With AM05, we obtain for HgMg3S2Se2 (Cmm2) an energy of formation of -1.07 eV per atom.
Calculations on Ge1 Ti1 (P63/mmc, No. 194) with PET-MAD-S 1.6 (machine-learned potential) yield an energy of formation of -0.16 eV per atom.
With AM05, we obtain for Al1 Ga1 N2 (P3m1, No. 156) a hole mass (harmonic mean over directions) of 0.597 m_e.
With DFT (PBEsol), we obtain for Be4 S3 Se1 (P-43m, No. 215) a static permittivity of 7.4.
With DFT (PBEsol), we obtain for Hg1 Te2 Zn1 (P3m1, No. 156) a volume of 31.2 Å³ per atom.
Calculations on Ge1 S1 Sn1 Te1 (R3m, No. 160) (biaxial ε∥ = -3.6%, (0001) plane) with DFT (PBEsol) yield a strain normal to the (0001) plane of 4.300 %.
Calculations on Co1 Mn1 (P-6m2, No. 187) (+3% strain applied along the [0001] axis) with DFT (PBEsol) yield a density of states within about 0.2 eV of the Fermi level of 1.374 states/eV per atom, a mean Fermi velocity of 3.133 10⁵ m/s, an energy relative to the unstrained cell of 13.91 meV/atom and a uniaxial stress, positive in tension of 14.71 GPa.
Calculations on TiN (Fm-3m) (on the lattice of ScN) with DFT (PBEsol) yield a density of states within about 0.2 eV of the Fermi level of 0.524 states/eV per atom, a mean Fermi velocity of 5.988 10⁵ m/s, a shear modulus (Hill average) of 113.5 GPa, a Young's modulus (Hill average) of 261.9 GPa, an elastic constant C11 of 238.4 GPa and an elastic constant C12 of 69.70 GPa. Experimentally, unstrained TiN (Fm-3m) has a shear modulus of 173 GPa (Brillouin scattering) and a Young's modulus of 350 GPa. Experimentally, unstrained TiN (cubic, Fm-3m) has a C11 of 625 GPa and a C12 of 171 GPa.